Co1 Fe1 in Pm-3m, point defect Be_Fe, substitution level 1/16 by SevenNet-l3i5 (machine-learned potential) => ΔE_sub -1.17 eV
InBPAs in Pmm2, neutral In vacancy, 32-atom cell by HSE06 => near-Fermi-level density of states (DOS, window half-width ≈ 0.4 eV) 0.128 states/eV per atom